Simulation summary

With DFT-r2SCAN, we obtain for cubic intermetallic LaScGaAl [F-43m] a reflectance at 450 nm of 61 %, a reflectance at 550 nm of 60 %, a reflectance at 633 nm of 60 % and a reflectance at 650 nm of 60 %.
Calculations on orthorhombic intermetallic HfTi3 [Pmmn] with DFT-r2SCAN yield a reflectance at 450 nm of 58 %, a reflectance at 550 nm of 59 %, a reflectance at 633 nm of 60 % and a reflectance at 650 nm of 59 %.